r²SCAN run on intermetallic Mg3Cu8Ga [R3m] finished: σ_abs/V for a small spherical nanoparticle in water at λ = 400–700 nm = 20 μm²/μm³, σ_abs/V for a small spherical nanoparticle in water at λ = 700–1350 nm = 3.1 μm²/μm³
r²SCAN run on ScRuAuZn [Pmmm] finished: σ_abs/V for a small spherical nanoparticle in water at λ = 400–700 nm = 13 μm²/μm³, σ_abs/V for a small spherical nanoparticle in water at λ = 700–1350 nm = 3.7 μm²/μm³
r²SCAN run on intermetallic Ba5LaPt4 [C2/m] finished: σ_abs/V for a small spherical nanoparticle in water at λ = 400–700 nm = 21 μm²/μm³, σ_abs/V for a small spherical nanoparticle in water at λ = 700–1350 nm = 11 μm²/μm³
r²SCAN run on intermetallic HfPdAu [Cmmm] finished: σ_abs/V for a small spherical nanoparticle in water at λ = 400–700 nm = 8.6 μm²/μm³, σ_abs/V for a small spherical nanoparticle in water at λ = 700–1350 nm = 8.0 μm²/μm³
r²SCAN run on Zr4SnS8 (zirconium tin sulfide) [R-3m] finished: σ_abs/V for a small spherical nanoparticle in water at λ = 400–700 nm = 7.7 μm²/μm³, σ_abs/V for a small spherical nanoparticle in water at λ = 700–1350 nm = 10 μm²/μm³
r²SCAN run on Ti2Pt2Cu2InAl [P-4m2] finished: σ_abs/V for a small spherical nanoparticle in water at λ = 400–700 nm = 13 μm²/μm³, σ_abs/V for a small spherical nanoparticle in water at λ = 700–1350 nm = 3.7 μm²/μm³
r²SCAN run on Sm2Mn3Cu9P7 [P-6] finished: σ_abs/V for a small spherical nanoparticle in water at λ = 400–700 nm = 12 μm²/μm³, σ_abs/V for a small spherical nanoparticle in water at λ = 700–1350 nm = 3.3 μm²/μm³
r²SCAN run on intermetallic ScAuZn4 [P6/mmm] finished: σ_abs/V for a small spherical nanoparticle in water at λ = 400–700 nm = 16 μm²/μm³, σ_abs/V for a small spherical nanoparticle in water at λ = 700–1350 nm = 4.0 μm²/μm³
r2SCAN+rVV10 run on La6Ir2AsSe3 [C2/m] finished: σ_abs/V for a small spherical nanoparticle in water at λ = 400–700 nm = 7.6 μm²/μm³, σ_abs/V for a small spherical nanoparticle in water at λ = 700–1350 nm = 9.5 μm²/μm³
r²SCAN run on intermetallic YMg4Ag2 [Cmmm] finished: σ_abs/V for a small spherical nanoparticle in water at λ = 400–700 nm = 16 μm²/μm³, σ_abs/V for a small spherical nanoparticle in water at λ = 700–1350 nm = 4.4 μm²/μm³
r²SCAN run on PrRuGe (praseodymium ruthenium germanide) [P4/nmm] finished: σ_abs/V for a small spherical nanoparticle in water at λ = 400–700 nm = 15 μm²/μm³, σ_abs/V for a small spherical nanoparticle in water at λ = 700–1350 nm = 6.8 μm²/μm³
r²SCAN run on intermetallic ZrInAl2 [P4/mmm] finished: σ_abs/V for a small spherical nanoparticle in water at λ = 400–700 nm = 14 μm²/μm³, σ_abs/V for a small spherical nanoparticle in water at λ = 700–1350 nm = 6.8 μm²/μm³